Calculated properties

| Compound | System | Functional | Remark | Energy difference between the polarities (polarized up minus down) [J/m²] |
|---|---|---|---|---|
| parallel-plate capacitor of wurtzite-type Al0.67Sc0.33N(0001) with both W(110) plates grounded | 8 cation planes thick, ordered alloy with zigzag chains of the rarer cation, bcc W strained to fit the film, abrupt single-domain model, with 1/3 N removed for each outermost cation at its top interface | PBEsol with a finer k-mesh on r²SCAN+rVV10 geometries | not checked against measurements | 0.49 |
| a shorted capacitor of polar (Pca21) ZrO2 (001) between W(110) electrodes | 8 cation planes thick, bcc W strained to fit the film, abrupt single-domain model, polarization counted from cubic fluorite, with 1 O removed for each outermost cation at its top interface | PBEsol with a finer k-mesh on r²SCAN+rVV10 geometries | not checked against measurements | 0.37 |